ordered YAgTe0.5S1.5 (space group Cm)
functional: rSCAN
energy of mixing from YAgS2 and YAgTe2 in the P-421m structure: 26.24 meV/atom